Calculated properties

With r2SCAN+rVV10, we obtain for the etch step (*O)3Sn(OH) + HF(g) → (*O)3SnF + H2O(g) (HF replacing OH; Sn in place of the reacting Si atom) on α-cristobalite SiO2(101) surface with 4.9 single silanols/nm² (simulation box with 1.63 nm² in-plane area) (remark: the saddle covers only a later part of the step) a Sn-F distance at the transition state (a bond that the reaction forms) of 1.92 Å, a O-H distance at the transition state (a bond that the reaction forms) of 0.97 Å, a fluorine–hydrogen separation in the transition state for the bond that breaks of 1.87 Å and a tin–oxygen separation in the transition state for the bond that breaks of 3.26 Å.